crystal & space group & method & result \\
\hline
cesium copper phosphide (Cs2CuP) & Cmcm & r²SCAN+rVV10 & volume 32 Å³ per atom \\
C10H12CuN6S2 & P2_1/c & r²SCAN+rVV10 & number of 1s electrons per hydrogen atom in filled states 0.7; mean energy of the filled hydrogen 1s states measured from the valence band edge -6.38 eV; number of 3p electrons per sulfur atom in filled states 4.3; mean energy of the filled sulfur 3p states measured from the valence band edge -1.90 eV \\
magnesium platinum phosphide (MgPt5P) & P4/mmm & r²SCAN & Fermi-level DOS projected onto Pt 5d orbitals (per eV per Pt atom) 0.44; Fermi-level DOS projected onto P 3p orbitals (per eV per P atom) 0.13 \\
F7I & Aea2 & r²SCAN+rVV10 shifted to the HSE06 gap & direct absorption onset at α = 1 μm⁻¹ 4.86 eV; theoretical E_onset − E_g 0.61 eV; direct absorption onset at α = 10 μm⁻¹ 5.58 eV; direct optical absorption coefficient α at λ = 589 nm 0.00 per μm; photovoltaic efficiency limit of a 0.5 μm film from direct optical transitions 0.0 % \\